Computed values

When the (1 0 0) surface of ordered Cd₀.₅Zn₀.₅S [Pmn2₁] (7.9 Å film) is calculated with HSE, the ionization energy is 6.8 eV. We ran HSE on the (101̄0) surface of Cu₂Ti [P6/mmm] (3.6 Å film) (remark: doubtful: it includes the strain energy of another functional's geometry) and found that its surface energy is 2.0 J/m². When a neutral Pt monovacancy in PtCo₃Fe₂ [P4/mmm] (24-atom cell) is calculated with GGA-PBEsol, the density of states within about 0.4 eV of the Fermi level is 0.870 states/eV per atom, the spin polarisation near the Fermi level is -52.41 %, the net spin moment of the cell is 43.45 μB and the largest spin moment on one atom is 2.813 μB. We ran vdW-DF-cx on Bi substituting for Te in ordered Hg₀.₅Zn₀.₅Te [I4̄2d] (1 in 16) and found that its substitution energy is 1.3 eV. When MoWTa₂C₄ [P3m1] is calculated with r²SCAN, the lattice constant a is 2.972 Å and the lattice constant c is 11.41 Å. We ran LDA on ordered Hf₀.₂₅Zr₀.₇₅S₂ [R3̄m] and found that its bulk modulus is 41 GPa. We ran GGA-PBEsol on the (1 1 0) surface of AuBa₂P [Fm3̄m] (11.0 Å film) and found that its ionization energy is 2.9 eV. When Ni₂Pd₃Fe₃Mn₂ [P4mm] is calculated with vdW-DF-cx (remark: not the ground state), the density of states within about 0.4 eV of the Fermi level is 0.892 states/eV per atom, the spin polarisation near the Fermi level is -49.78 % and the largest spin moment on one atom is 3.757 μB. When the (010) surface of MgSc5Se6 [C2/m] (11.5 Å film) is calculated with GGA-PBEsol, the surface energy is 0.9 J/m². When a neutral Ba monovacancy (site 1 of 3) in NbTaMgBa₃O₉ [P3m1] (30-atom cell, from the pure elements) is calculated with BLYP (remark: doubtful: it includes the strain energy of another functional's geometry), the formation energy is 8.7 eV. We ran r²SCAN on the (100) surface of V9Mo [C2/m] (12.2 Å film) and found that its surface energy is 3.1 J/m². When Cu₂Ir₅ [Immm] is calculated with PET-OMAD-S (machine-learned potential), the shear modulus (Hill average) is 144.2 GPa, the Young's modulus (Hill average) is 371.8 GPa, the highest zone-centre vibration of the computed cell is 221.9 cm⁻¹, the Poisson's ratio (Hill average) is 0.289, the longitudinal speed of sound in a polycrystal is 5.019 km/s and the transverse speed of sound in a polycrystal is 2.733 km/s. We ran TM on a neutral Se monovacancy (site 6 of 6) in a sheet of ordered PtS₀.₅Se₁.₅ (36-atom cell, from the pure elements) (remark: doubtful: it includes the strain energy of another functional's geometry) and found that its formation energy is 2.2 eV. We ran r²SCAN on Nb substituting for Ta in PtCo₅MoTa [Amm2] (1 in 4) and found that its lattice constant a is 4.236 Å, its lattice constant b is 5.261 Å, its lattice constant c is 8.907 Å, its mean distance from the doped site to its 12 nearest neighbours is 2.616 Å and its change in volume per atom is 0.052 %. When the (110) surface of HgZnSSe [P2221] (4.1 Å film) is calculated with HLE17, the ionization energy is 7.3 eV. We ran r2SCAN+rVV10 on Pt substituting for Ir (9-fold site) in Sn₇Ir₅ [I4mm] (1 in 15) and found that its density of states within about 0.4 eV of the Fermi level is 0.313 states/eV per atom. We ran vdW-DF-C09 on the (110) surface of Co4Ni [I4/m] (7.7 Å film) and found that its work function is 3.9 eV. When the (0 0 1) surface of W₃Ta₂ [P4/mmm] (8.0 Å film) is calculated with HSE, the work function is 4.1 eV. When Ge2Si5 [C2/m] is calculated with HSE, the lattice constant a is 16.95 Å, the lattice constant b is 3.896 Å, the lattice constant c is 9.529 Å, the density is 3.253 g/cm³, the mean distance to the nearest neighbour is 2.369 Å and the β of the conventional cell is 112.0 °. We ran r2SCAN+D3(BJ)-ATM on a neutral Nb-on-As antisite in Nb5SiAs2 [C2/c] (32-atom cell, from the pure elements) and found that its formation energy is 2.7 eV. We ran GGA-PBEsol on Al₄NAsBiSb [Pm] and found that its volume is 24 Å³ per atom. We ran r²SCAN on a neutral S-on-Al antisite in CaCu2AlS4 [I-42m] (32-atom cell) and found that its mean outward shift of the defect site's first shell of neighbours is 0.110 Å and its largest shift of a host atom is 0.825 Å. We ran r2SCAN+SOC on GaAuMg₂Sr [I4mm] and found that its volume is 24 Å³ per atom. When a neutral Sb monovacancy (4-fold site) in SnNi₄Sr₂Sb₃ [P4̄m2] (30-atom cell, from the pure elements) is calculated with r²SCAN, the formation energy is 2.1 eV.